DFT results

PBEsol on rescaled r2SCAN geometries run on ZrSi2 in Cmcm, No. 63, freestanding 0.42-nm-diameter nanowire oriented along the [001] direction, 3 atoms per repeat, as ZrSi2, in a competing spin state with moments of up to 0.43 μB that sum to 0.45 μB finished: relative energy per 3-atom cell (above its spin state with moments of up to 0.7 μB that sum to 0.71 μB) = 0.009 eV